DFT results

- the reaction CH2C* → CHC* + H* on Al/Co-terminated CoAl(110): harmonic transition-state theory on optB88-vdW//rev-vdW-DF2 (remark: the same calculation in rev-vdW-DF2 missed its lab check on barriers) 200 °C forward rate constant, log10(k/s⁻¹) 4.7, 300 °C forward rate constant, log10(k/s⁻¹) 6.3, 400 °C forward rate constant, log10(k/s⁻¹) 7.4, log10(k_rev/s⁻¹) at 300 °C, per site at unit coverages 5.2
- zinc-blende GeSi, point defect Ga_Ge, ordered model, charge -1, no free-carrier scattering, 1e20 defects/cm³: PBEsol (partly with r2SCAN force constants) + T-matrix and Boltzmann transport (remark: the same calculation in r2SCAN missed its lab check on dopants that give free carriers; the real, disordered material conducts heat much less well) avg. phonon-defect scattering rate (ΔM only, f = 0.5 THz) 1.9e-05 ns⁻¹, avg. phonon-defect scattering rate (ΔM only, f = 1 THz) 0.00034 ns⁻¹, avg. phonon-defect scattering rate (ΔM only, f = 1.5 THz) 0.0021 ns⁻¹, avg. phonon-defect scattering rate (ΔM only, f = 2 THz) 0.012 ns⁻¹, avg. phonon-defect scattering rate (ΔM only, f = 3 THz) 0.17 ns⁻¹, avg. phonon-defect scattering rate (ΔM only, f = 4 THz) 0.18 ns⁻¹
- a-Ta2O5 with an OH site density of 4.7 sites/nm², reaction O-H* + MoOF4 → O-MoOF3* + HF, 1.27 nm² cell: ωB97M-V//r2SCAN+rVV10 (remark: not checked against measurements; one patch of a glass that a learned potential made; the slab has a lower form) reaction energy to the adsorbed products, relative to the separated reactants -1.80 eV, reaction energy to the fully separated products, referenced to the separated reactants -1.15 eV, byproduct desorption energy, E_des 0.65 eV
- Zn adlayer on the Ir(111) surface, 1.03 nm² cell: RPBE//rev-vdW-DF2 (remark: not checked against measurements) average adsorption energy per adsorbate at a coverage of 1.0 nm⁻² (negative if bound) -1.26 eV, average adsorption energy per adsorbate at a coverage of 15.5 nm⁻² (negative if bound) -1.45 eV, average adsorption energy per adsorbate at a coverage of 18.4 nm⁻² (negative if bound) -1.14 eV
- 5-layer stack of GaSe in AbbA BccB AbbA BccB AbbA stacking, sites lettered from the bottom, anions in capitals: LDA (remark: not checked against measurements) lattice const. (fixed to the 1L value) 3.706 Å, potential step ΔV (upper minus lower vacuum) 0.0 mV, 2D polarization P_z (+z upward, normal to the layers) 0.000 pC/m
- NaCl-type MgO with 1 Be substituted for Mg per 16 formula units, (001) film clamped to the lattice of TiN, space group Cm, pseudocubic axes a ≤ b: PBEsol (remark: not checked against measurements; includes local shifts around the defects) mean Mg polar displacement along the a axis 0.018 Å, avg. Mg polar shift ∥ b 0.018 Å, average Mg polar off-centering along c 0.017 Å, ionic polarization calculated from formal charges 11.1 μC cm⁻²
- gaseous CN, name: cyano radical: binary-encounter-Bethe (BEB) theory on Hartree-Fock orbitals with an ωB97M-V threshold (remark: not checked against measurements) total cross section for ionization by electron impact at 200 eV 2.48 Å², total cross section for ionization by electron impact at 500 eV 1.51 Å², total cross section for ionization by electron impact at 1000 eV 0.929 Å²
- reaction Ti(N(CH3)2)2(NH)Cl2* → Ti(N(CH3)2)2(NH)Cl* + Cl* on N/Ti-terminated TiN(100): optB88-vdW//rev-vdW-DF2 (remark: this method puts whole depositions too far uphill) reaction energy relative to isolated adsorbed species, without coadsorbate interactions -0.23 eV
- LaNiGa [P2_1/c], r2SCAN structure, axes a < b < c: PBEsol mean Fermi velocity v_F 2.87 ×10⁵ m/s
- amorphous InGaZnO_x (In/Ga/Zn molar ratio 5/1/6), O atom (of a hydroxyl; neighbours Zn at 1.99 Å (which has 4 O), Zn at 2.08 Å (4 O), In at 2.35 Å (6 O); H at 0.971 Å; 0.97 Å from the defect) at interstitial H (charge -1; as a hydroxyl; nearest metals Zn at 2.4 Å, Zn at 2.5 Å, In at 2.7 Å, Zn at 2.9 Å and Zn at 3.3 Å): r2SCAN ΔSCF (remark: a learned potential made the glass; it may ionize in a larger cell; metals trap two of the electrons, and in HSE06 such forms are almost never as stable as charge +1; without the cell's charged background, about 0.2 eV higher per unit of positive charge) O 1s binding energy relative to the average for oxygen in the defect-free film 2.41 eV
- wurtzite GaN with Sc on 25% of the cation sites, (0001) film at 0% biaxial strain, one quasi-random Ga36Sc12N48 cell, lowest unconstrained path found for polarization reversal in 48 formula units: r2SCAN+rVV10 (remark: not checked against measurements) activation barrier for ferroelectric switching 97.1 meV per formula unit
- cubic-phase TaN (100) surface, bare before adsorption, with 15.6 × 10¹⁴ Cl atoms/cm² adsorbed, 0.77 nm² cell: r2SCAN+rVV10 (remark: a rebuilt layer, which a real surface needn't reach; r2SCAN+rVV10's magnetism here may be an artefact; the slab may be too thin; the starting surface has a lower form) ⟨q_Bader⟩ before modification, lifted surface Ta bonded to 1 added Cl 1.65 e, average Bader charge after modification on lifted surface Ta bonded to 1 added Cl 2.15 e, average length of the intact Ta–N back bonds before surface modification (lifted surface Ta bonded to 1 added Cl) 2.233 Å, average length of the remaining back bonds to N on the modified surface, for lifted surface Ta binding 1 added Cl 2.208 Å
- isolated neutral F–Na atom pair, lowest electronic state found, the interaction energy over the bare nuclei's repulsion: scalar-relativistic r2SCAN (remark: not checked against measurements) interatomic screening function at 0.1 Å separation 0.531, interatomic screening function at 0.125 Å separation 0.465, interatomic screening function at 0.15 Å separation 0.412, interatomic screening function at 0.2 Å separation 0.332, interatomic screening function at 0.25 Å separation 0.272, interatomic screening function at 0.3 Å separation 0.220
- rutile GeO2 [P4_2/mnm], point defect As_i: r2SCAN with HSE06 band edges (remark: a lower state may be missing; the guest may have taken a host atom's site; a further charge may be stable) q_max (stable charge states) 5 e
- amorphous ternary oxide containing gallium and zinc in a mole ratio of 1 to 2, O atom (bonded to 1 Ga and 3 Zn; 2.98 Å from the defect) at an O vacancy holding one H (charge +1; as H on metal; the missing O was bonded to 2 Ga and 1 Zn; nearest metals Ga at 1.7 Å, Zn at 2.9 Å, Ga at 3.0 Å, Zn at 3.4 Å and Zn at 3.4 Å): HSE06 on r2SCAN geometries (remark: such values missed their lab check; a learned potential made the glass; the sign means little, as η is near 1) C_Q(¹⁷O) -3.56 MHz
- gas-phase reaction Zr(OtBu)4 + NH3 → Zr(NH2)(OtBu)3 + tBuOH: ωB97M-V//PBE0-D3(BJ) (remark: not checked against measurements; the saddle lies below the separated products; the barrier from the reactants' complex may be much higher) enthalpy of activation, ΔH‡, at T = 298 K for a single step, with separated reactants as the zero of enthalpy 33.6 kJ mol⁻¹, one-step Gibbs activation energy at 298 K and 1 bar with respect to the free reactants 94 kJ mol⁻¹, one-step Gibbs activation energy at 500 K and 1 bar with respect to the free reactants 135 kJ mol⁻¹, one-step Gibbs activation energy at 700 K and 1 bar with respect to the free reactants 175 kJ mol⁻¹